Calculated properties

NO on Ni/Si-terminated NiSi(111) by rev-vdW-DF2 => shortest N-Si distance (adsorbate N, surface Si) 1.79 Å, shortest O-Si distance (adsorbate O, surface Si) 1.78 Å, shortest O-Ni distance (adsorbate O, surface Ni) 2.14 Å, nitrogen–oxygen bond length in the adsorbate 1.49 Å
NMe3 adsorbed on bare CoSi2(111), ending in a Si-Co-Si trilayer, adsorbed as the whole molecule, 0.91 per square nanometre by rev-vdW-DF2 => shortest adsorbate–surface N–Si distance 2.08 Å